DFT results

- CSi (#186), substitutional Ge on the C site at the (3,1) single Shockley stacking fault on the (0001) plane, 4H polytype, Zhdanov numbers counted towards the Si face, charge 0: r2SCAN (VASP) (remark: not checked against measurements) segregation energy E_seg from a cubic site in the bulk to the site nearest the stacking-fault plane (negative values indicate attraction) 0.009 eV, energy of segregation from the cubic site of the bulk crystal to the preferred site close to the fault (negative when bound) -0.006 eV
- glassy InGaZnO4, In atom (bonded to 6 O; 2.96 Å from the defect) at an O vacancy holding two H (charge +2; as one H on metal and a hydroxyl; the missing O was bonded to 2 In, 1 Ga and 1 Zn; nearest metals In at 2.0 Å, Zn at 2.1 Å, Ga at 2.3 Å, In at 2.8 Å and Zn at 3.2 Å): HSE06 on r2SCAN geometries (remark: such values missed their lab check, which had only other elements; a learned potential made the glass) ¹¹⁵In C_Q -151 MHz
- Si (#227), H_i at the interstitial-type Frank partial, Burgers vector 1/3⟨111⟩, line along ⟨110⟩, fault plane (111), core structure: 5/7 ring, with every atom fourfold, one defect per 15.4 Å of line: r²SCAN (remark: this method missed its lab check) segregation energy to the dislocation with E_F at VBM + 0.16 eV, sign chosen so that positive means attraction 0.72 eV, segregation energy to the dislocation with E_F at VBM + 0.42 eV, sign chosen so that positive means attraction 0.87 eV
- V_O defect in the interface region of Si4O5N2 on Si(001), 0.3 Å into the amorphous Si4O5N2 from interface 1, total charge +1, reaction: Si-H-Si → Si-Si + H on a nearby anion: r²SCAN (remark: one path at one site in one model; an end point may not be fully relaxed; more than one step, with one saddle converged; the path dips below its start; the products have a lower arrangement; only H's modes are counted; not checked against measurements) zero-point vibrational energy (ZPVE) correction to the forward barrier height, with H -0.080 eV, ΔE_ZPE‡ (forward, D) -0.057 eV, zero-point shift of the backward barrier, protium -0.182 eV, change in reverse barrier height due to zero-point energy, D case -0.129 eV, reaction-energy shift from zero-point motion for ¹H 0.102 eV, zero-point vibrational energy (ZPVE) correction to the energy of reaction, deuterium case 0.072 eV
- methylated amorphous SiO2 (a model of SiOCH), with 2.8 Si-CH3 and 1.4 OH per nm², reaction O-H* + HfCpCl3 → O-Hf(C5H5)Cl2* + HCl (HfCpCl3 = trichloro(cyclopentadienyl)hafnium), 1.45 nm² cell: rev-vdW-DF2//r2SCAN+rVV10 (remark: r2SCAN+rVV10 missed its lab check on barriers; one patch of a glass that a learned potential made; the slab may have a lower form) activation energy E_a referenced to the adsorbed state 0.38 eV, TS energy relative to separated reactants -0.24 eV
- amorphous Al2O3 on amorphous InGaZn4O7, In atom (bonded to 6 O at 2.09 to 2.48 Å; 3.6 Å into the amorphous InGaZn4O7 from the interface) in a stack: PBEsol ΔSCF on HSE06 geometries (remark: atoms' shifts narrowly missed their lab check; one small model of the interface) ΔE_B(In 3d) referenced to the average line position inside the a-InGaZn4O7 layer 0.04 eV, In 3d binding-energy shift in the initial-state approximation, referenced to the mean line inside the amorphous InGaZn4O7 layer 0.01 eV, ΔBE(In 3d) from final-state screening (vs. a-InGaZn4O7 interior average) 0.03 eV
- a-InZnO (In:Zn = 1:5), O atom (bonded to 1 In and 3 Zn; 3.55 Å from the defect) at interstitial H (charge +1; as a hydroxyl; nearest metals Zn at 2.4 Å, Zn at 2.4 Å, Zn at 2.6 Å, Zn at 2.7 Å and Zn at 2.7 Å): LAK on r2SCAN geometries (remark: such values missed their lab check; a learned potential made the glass) nuclear quadrupole coupling constant C_Q of ¹⁷O 1.82 MHz
- α-Ga2O3, Si_Ga, charge +1, no free-carrier scattering, 1e20 defects/cm³, 300 K, relaxation-time approximation: PBEsol (partly with r2SCAN force constants) + T-matrix and Boltzmann transport (remark: the same calculation in r2SCAN missed its lab check on dopants that give free carriers; the defect's scattering is probably a little low) phonon frequency f_50 at 50% of the accumulated κ_ph 2.4 THz, phonon mean free path at 50% cumulative thermal conductivity 65 nm